First-principles data

HfO$_{2}$(-111) (monoclinic, chlorinated, terminal Cl 2.3/nm², bridging Cl 6.9/nm²), Mo(CO)6 adsorbed, 1.31 nm² of surface per supercell by transition-state theory on r2SCAN+rVV10 (remark: not checked against measurements; includes the strain of a crowded layer) → log10 of the rate constant for non-dissociative desorption in s⁻¹ at 150 °C 12.3